Simulation summary

At the r2SCAN+rVV10 level, Ru replacing Fe in Mg₂Fe₃P [No. 166] (substituted fraction x = 1/12) (remark: not the ground state) shows an average DOS within approximately ±0.4 eV of the Fermi level of 0.594 states/eV per atom, a near-EF spin polarization of -39.74 %, a total spin moment ms of the cell of 23.02 μB and a highest spin magnetic moment among all atomic sites of 2.337 μB.